{"formula": "MgPd3Ni2", "sg": "P-3m1", "xc": "HSEsol", "magnetic moment per atom [μ_B/atom]": 0.45}
{"formula": "MoNaCl₆", "sg": "R3̄", "case": "uniaxial strain ε = +3% along [0001]", "xc": "OFR2", "magnetic moment per atom [μ_B/atom]": 0.12}
{"formula": "Co₅Cu", "sg": "P6̄2m", "xc": "HISS", "magnetic moment per atom [μ_B/atom]": 1.63}
{"formula": "Mn3Ge", "sg": "I4/mmm", "case": "+1% biaxial strain in the (100) plane", "xc": "r²SCAN", "remark": "not the ground state", "magnetic moment per atom [μ_B/atom]": 2.39, "experiment": "unstrained Mn3Ge (D0_22, I4/mmm): saturation moment per atom = 0.23 μB (298 K, composition Mn3.4Ge)"}
{"formula": "AuNiRuV", "sg": "Pmmm", "xc": "PBEsol", "magnetic moment per atom [μ_B/atom]": 0.06}
{"formula": "InMoCa₂N", "sg": "P4/mmm", "xc": "HSE06", "magnetic moment per atom [μ_B/atom]": 0.43}
{"formula": "Ni₂Co₂ScMg", "sg": "Imm2", "xc": "r²SCAN", "magnetic moment per atom [μ_B/atom]": 0.58}
{"formula": "SnNi₂MnSc₂", "sg": "P3̄m1", "case": "fixed Sc₂MnRu₂Sn cell", "xc": "PBEsol", "magnetic moment per atom [μ_B/atom]": 0.60}
{"formula": "ZnAgRuV", "sg": "F4̄3m", "xc": "WC", "magnetic moment per atom [μ_B/atom]": 0.25}
{"formula": "L12 Ni₃V", "xc": "PBEsol", "magnetic moment per atom [μ_B/atom]": 0.26}
{"formula": "LiCrSe2", "sg": "R3m", "xc": "HSE06", "magnetic moment per atom [μ_B/atom]": 0.75}
{"formula": "Fe₂Pt₂Co", "sg": "I4mm", "xc": "mBEEF", "magnetic moment per atom [μ_B/atom]": 1.76}